DFT results

According to r2SCAN meta-GGA, Pt2Ag3Au4 in #12 has a plasma frequency of 5.66 eV, a rms Fermi velocity of 8.71 ×10⁵ m/s, a resistivity times mean free path of 14.1 ×10⁻¹⁶ Ω m², a lowest plasma frequency of 5.35 eV, a highest plasma frequency of 6.10 eV and a resistivity times mean free path along best axis of 12.5 ×10⁻¹⁶ Ω m². At the r2SCAN meta-GGA level, NiRu2Al3 in #123 shows a permittivity at 633 nm (ε1) of -1.3 and a permittivity at 633 nm (ε2) of 10. According to r2SCAN meta-GGA, Ti5Fe4Au in P4/mmm has a states at the Fermi level of 0.67 per eV per atom. According to r2SCAN meta-GGA, LaYMgAg in #216 has an energy of formation of -0.13 eV per atom. According to r2SCAN meta-GGA, Li2TiSe3 in C2/m has an electron mass (at 9° from the normal to the bc plane) of 0.98 m_e, an electron mass (along b) of 1.7 m_e and an electron mass (at 9° from c) of 1.8 m_e. According to r2SCAN + SOC, ZrTiPd2Sn2 in Pm has a valence split off energy of 0.11 eV, a valence spin splitting of 0.00 meV, a conduction spin splitting of 0.00 meV and a conduction spin splitting coefficient α of 0.12 eV Å. At the r2SCAN+rVV10 level, C8H10N2O3 in #9 shows an electrons per atom (filled shells, N 2p) of 3.3 and a band centre from the valence band top (filled shells, N 2p) of -5.31 eV. At the r2SCAN meta-GGA level, Ru4RhAl5 in P4/mmm shows a colour CIELAB (L*) of 65, a colour CIELAB (a*) of 12, a colour CIELAB (b*) of -4 and a colour CIELAB (C*) of 13. At the r2SCAN+rVV10 level, Y8SiTe4S3 in #166 shows an elastic constant (C11) of 138 GPa, an elastic constant (C12) of 37.0 GPa, an elastic constant (C13) of 54.0 GPa, an elastic constant (C33) of 129 GPa, an elastic constant (C44) of 62.8 GPa and an elastic constant (C14) of -23.7 GPa. At the r2SCAN meta-GGA level, Bi(TeO3)F in P21/m shows a mean Bader charge (Bi) of 2.14 e, a mean Bader charge (Te) of 2.34 e, a mean Bader charge (O) of -1.24 e and a mean Bader charge (F) of -0.78 e. At the r2SCAN+rVV10 level, C10H18N2O3 in #4 shows an energy above hull of 174 meV/atom, a cohesive energy of 4.43 eV/atom and a density of 1.33 g/cm³. At the r2SCAN meta-GGA level, the 99Ru Mössbauer parameters of HfTa2Ru3 in #123 shows a mean isomer shift against Ru metal of -0.04 mm/s. At the r2SCAN meta-GGA level, SrLaNi2Sb2 in #164 shows a calculated band gap of 0.00 eV. At the r2SCAN+U shifted to the HSE06 gap level, strontium chromite in #11 shows a refractive index at long wavelengths of 2.52, an electronic permittivity of 6.35, a refractive index at 589 nm of 3.18, a birefringence at long wavelengths of 0.399, a birefringence at 589 nm of 1.118 and an onset of direct absorption at 1 per μm of 2.12 eV. According to r2SCAN shifted to the HSE06 gap, BeGeAsP in #24 has a refractive index at 589 nm (along a) of 3.56, a refractive index at 589 nm (along b) of 3.55 and a refractive index at 589 nm (along c) of 3.49. According to r2SCAN meta-GGA, Y6AsP2Se3 in C2/m (remark: metallic, and in good metals electrons carry most of the heat) has a bulk over shear modulus of 1.51, a longitudinal sound speed of 5.46 km/s, a transverse sound speed of 3.24 km/s, a mean sound speed of 3.58 km/s, a Debye temperature of 371 K and a minimum lattice thermal conductivity of 0.80 W/(m K).